Calculated properties

r²SCAN gives Y3Tl on amorphous HfSiO4 (remark: a learned potential made the glass; this method failed a lab check: effective work function on HfO₂) an effective work function of the metal on the dielectric of 3.713 eV.